First-principles data

compound  space group  system  experiment  method  result
AlSb  -  film, in (100) orientation,, about 14 Å thick  -  PW91  WF 4.11 eV
SnGe2N4  P2_1/m  -  -  r²SCAN  CBM effective mass 0.20 m_0
PtNiGeSi  -  film, in (010) orientation,, about 12 Å thick  -  WC  density of states at the Fermi level 0.527 states/eV per atom
1T-CrTe2  P-3m1  freestanding sheet, 1 layer  -  RPBE  net spin moment 0.80 Bohr magnetons per atom
ZrTa4C5  C2/m  substitutional molybdenum on the tantalum site (Mo_Ta) (site 2 of 2), 1 in 12  -  r²SCAN  density of states N(E) averaged over approximately EF ± 0.4 eV 0.266 states/eV per atom
WTiO4  Cmmm  (010) surface, 13.9 Å film  -  GGA-PBE  surface formation energy 0.69 J/m2
rock-salt InP  Fm-3m  -  InP (F-43m): density 4.8 g/cm³ (given as specific gravity)  GGA-PBE  unit cell dimension a 5.528 Å; crystallographic density Dx 5.733 g/cc; avg. NN distance rNN 2.764 Å; closest atom–atom distance 2.764 Å
PtPdSe4  P21/c  (010) surface, 11.8 Å film  -  GGA-PBEsol  avg. NN distance rNN 2.389 Å; slab thickness between the outermost nuclei 10.69 Å; closest atom–atom distance 2.369 Å